Computed values

LiScTl (space group P6̄m2) | r2SCAN | theoretical density 6.78 g/cm3 | ΔE vs. competing phases 45 meV per atom | cohesive energy (E_coh) 2.85 eV/atom | density of states at the Fermi energy 0.50 per eV per atom